| Compound | Case | Theory | Remark | Absorption cross-section at the only O K-edge peak [Mb] |
|---|---|---|---|---|
| amorphous InGaZnO4 of low density (5.53 g/cm³) | O atom (neighbours Ga at 1.81 Å (which has 4 O), Zn at 1.93 Å (4 O), Zn at 1.93 Å (4 O)), defect-free, quenched sample 8, 1 eV broadening, energy scale calibrated to ZnO's measured peak | r2SCAN with half a core hole | not checked against measurements; a learned potential made the glass | 1.52 |